The (110) surface plane of full-Heusler Fe2MnGe (4.0 Å slab) was studied in PBEsol+DMFT, where its largest long-lived d-shell local moment in the paramagnetic state equals 3.804 μB and its highest instantaneous on-site magnetic moment of the d electrons equals 3.907 μB.

The (100) surface plane of tetragonal nickel silicide (Ni2Si) (space group P4/nmm) (8.5 Å slab) was studied in r2SCAN, where its calculated band-gap energy equals 0.00 eV. Experiment gives bulk Ni2Si (Pnma) a band gap of 0 eV (metallic, no gap).

Within r2SCAN, a Bi(Sn) center in orthorhombic gold indium tin antimonide (AuIn3SnSb) (space group Pmm2) (on 1 of 4 sublattice sites) is found to have a unit-cell parameter b of 4.634 Å, a c of 7.822 Å, an average distance from the dopant site to its 8 nearest neighbors of 3.243 Å and a volume change per atom of 0.875 %.

Na substituting for Mg in Mg2VO4 (space group Fd-3m) (1 in 8) was studied in PBEsol, where its unit-cell parameter a equals 8.363 Å, its average distance from the dopant site to its 6 nearest neighbors equals 2.224 Å and its volume change per atom equals 1.264 %.

A neutral N vacancy (next to 3 Ti and 3 Zr) in HfZrTi2N4 (space group R-3m) (32-atom cell) was studied in HSE06, where its DOS near EF (about ±0.4 eV) equals 0.323 states/eV per atom.

Within PBEsol+D3(BJ), a neutral V(I) center (4-fold site) in monoclinic O2I (space group P21/c) (supercell of 24 atoms, under oxygen-rich conditions) (remark: doubtful: it includes the strain energy of another functional's geometry) is found to have a defect formation energy of 1.84 eV.

A Nb(Pt) center (site 1 of 2) in a sheet of ordered Hf0.5Ti0.5PtSe4 (on 1 of 4 sublattice sites) was studied in AM05, where its E_vac − E_VBM equals 4.92 eV.

A Zr(Hf) center in hexagonal hafnium molybdenum silicide (Hf2Mo3Si) (space group P63/mmc) (25% Zr doping) was studied in r2SCAN+D3(BJ), where its DOS near EF (about ±0.4 eV) equals 0.670 states/eV per atom.

The (100) surface plane of orthorhombic indium aluminum antimonide (In2AlSb3) (space group Pmmn) (5.0 Å slab) was studied in LDA (remark: doubtful: it includes the strain energy of another functional's geometry), where its surface energy equals 0.43 J m⁻².

The (001) surface plane of orthorhombic Ag-Cu-Au-Sn compound AgCuAu2Sn2 (space group Immm) (20.3 Å slab) was studied in rev-vdW-DF2, where its calculated band-gap energy equals 0.00 eV.

orthorhombic SnCd2O4 was studied in r2SCAN+D3(BJ)-ATM, where its ΔEf equals -1.58 eV/atom.

A Li(Mg) center in cubic Mg-Au-Ag compound Mg2AuAg (space group Fm-3m) (on 1 of 16 sublattice sites) was studied in r2SCAN+SOC (remark: doubtful: it includes the strain energy of another functional's geometry), where its substitution energy E_sub equals 0.11 eV.

Within r2SCAN, a Ge(Al) center (site 3 of 3) in rhombohedral Au-Al compound Au8Al3 (space group R-3c) (on 1 of 12 sublattice sites) is found to have a unit-cell parameter a of 7.792 Å, a c of 42.33 Å, an average distance from the dopant site to its 10 nearest neighbors of 2.837 Å and a volume change per atom of 0.642 %.

Within r2SCAN, Ba4LiCu2AgAs4 (space group Cm) is found to have a ΔEf of -0.91 eV/atom.

monoclinic ordered HfS1.4Se0.6 (space group Cm) was studied in r2SCAN+rVV10+SOC (remark: doubtful: it includes the strain energy of another functional's geometry), where its ΔEf equals -1.78 eV/atom.

Within PBEsol, a neutral V(Ag) center in tetragonal Ag-Cu compound Ag2Cu3 (space group P42/m) (calculated in a cell of 30 atoms) is found to have a DOS near EF (about ±0.4 eV) of 0.292 states/eV per atom.

Within HSE06, an Y(Zn) center in B1 ZnO (3.7% Y doping) is found to have a calculated widest DOS gap near the Fermi level EF of 2.487 eV and a calculated energy of the lowest unoccupied state relative to the highest occupied state of 0.000 eV. As measured, undoped ZnO (wurtzite, P63mc) has a band gap of 3.37 eV (bulk).

Within HSE06, the (11-20) surface of Ta3Cu2Al3 (space group P3m1) (6.5 Å film) is found to have a DOS near EF (about ±0.2 eV) of 0.392 states/eV per atom.

monoclinic Ru-Pt-Ni-Al compound Ru3Pt4NiAl4 (space group Cm) was studied in r2SCAN, where its unit-cell parameter a equals 6.802 Å, its unit-cell parameter b equals 3.919 Å and its c equals 15.19 Å.

Within HSE06@PBE, RbKGeF6 (space group P3m1) is found to have a calculated band-gap energy of 8.46 eV.

The (10-10) surface plane of hexagonal Pt-Pd compound Pt2Pd7 (space group P-62m) (19.7 Å slab) was studied in HISS, where its DOS near EF (about ±0.2 eV) equals 1.007 states/eV per atom.

orthorhombic Y-Pd-Al compound YPdAl (space group Pnma) was studied in r2SCAN, where its ΔEf equals -0.93 eV/atom.

Within r2SCAN, a Fe(V) center in D022 Al3V (on 1 of 9 sublattice sites) is found to have a DOS near EF (about ±0.4 eV) of 0.212 states/eV per atom, a spin polarization near the Fermi level of 12.03 %, a total magnetization of the cell of 2.219 μB and a highest spin moment of any atom of 2.329 μB.

The (010) surface of Cu2ZnSnSeTe3 (space group Cm) (4.2 Å film) was studied in HSE06, where its CBM depth below vacuum equals 4.29 eV.